First-principles data

formula & symmetry & case & theory & remark & surface energy [J/m2] \\
\hline
Sc3MgO & Pm-3m & (111) surface & r2SCAN meta-GGA & - & 1.4 \\
CoNi$_3$Ge$_4$(1 0 2) surface & Pm & spin-restricted & GGA-PBEsol & - & 1.8 \\
Cs16ClF15 & Fm-3m & (111) surface & r2SCAN meta-GGA & perhaps lowered by a distortion & 0.2 \\
AuSbTe(2 0 1) surface & C2/m & - & r²SCAN+rVV10 & - & 0.3 \\
hexagonal terbium trihydroxide(11$\bar{2}$0) surface & - & - & r2SCAN meta-GGA & - & 0.5 \\
MgCuAg$_2$(1 0 0) surface & I4/mmm & - & r2SCAN meta-GGA & - & 1.1 \\
Sc$_2$Ir$_5$SiB$_2$(2 1 1) surface & P4/mbm & - & r2SCAN meta-GGA & - & 2.1 \\
Ca2ZrTiGe2O10 & P-1 & (10-2) surface & r2SCAN meta-GGA & - & 1.0 \\
Nb$_2$W$_3$(1 0 5) surface & I4/mmm & - & r2SCAN meta-GGA & - & 3.0 \\
ZrFe4Al & F-43m & (210) surface & r2SCAN meta-GGA & - & 2.2 \\
PdV$_{47}$N$_{24}$(1 1 1) surface & Cm & - & r2SCAN meta-GGA & - & 2.8 \\
Pd$_5$Te$_2$(1 1 $\bar{1}$) surface & C2/m & - & r2SCAN meta-GGA & perhaps lowered by a distortion & 0.7 \\
Tl$_2$ZnSnTe$_4$(1 1 0) surface & I$\bar{4}$2m & - & r2SCAN meta-GGA & may be polar & 0.4 \\
Fe9Co7 & Pm-3m & (211) surface & RPBE & - & 2.3 \\
Tb$_3$InC(1 1 0) surface & Pm$\bar{3}$m & - & r2SCAN meta-GGA & - & 1.3 \\
Mg$_2$Zr(0 0 1) surface & I4/mmm & - & r2SCAN meta-GGA & - & 0.7 \\